Simulation summary

[HSE06-D3(BJ)//r²SCAN+rVV10 with a CCSD(T) cluster correction] α-cristobalite SiO2(101) with 4.9 Si-CH3 per nm², etch step (*O)3Si(CH3) + HF(g) → (*O)2SiF(CH3) + *OH (HF breaking the Si-O back bond), 1.63 nm² cell (remark: r2SCAN+rVV10 missed its lab check on barriers; a higher saddle may lie on the way; the saddle covers only a later part of the step; the saddle covers only part of the step): reverse activation barrier = 0.36 eV
[ωB97M-V//r²SCAN+rVV10 with a CCSD(T) cluster correction] stepped H-covered Si(001)-(2×1) with SB steps of the nonrebonded type, reaction BH3(g) + H* → BH2* + H2(g) (exchange with a surface group; the two bonds swap partners) at a surface Si atom at a step's edge, 4.73 nm² cell (remark: not checked against measurements; a higher saddle may lie on the way; the saddle covers only a later part of the step; the saddle covers only part of the step): reverse barrier from the adsorbed products = 0.14 eV